Computed values

r²SCAN run on Mg2SiGePAs3 (P1) finished: mixing energy relative to Mg2Si2PAs3 and Mg2Ge2PAs3 in the C2 structure = -0.519 meV atom⁻¹